DFT results

- La3Te2S (space group P-3m1, #164): HISS V/N 30.7 Å³ per atom
- Ti2Ru3Al (space group P4/mmm): DFT (r2SCAN) V/N 14.0 Å³ per atom
- SrPb5Te6 (space group C2/m, #12): MACE-MPA-0 (machine-learned potential) V/N 36.0 Å³ per atom
- SrAu2ZnGa (space group I-4m2, #119): optB86b-vdW V/N 21.6 Å³ per atom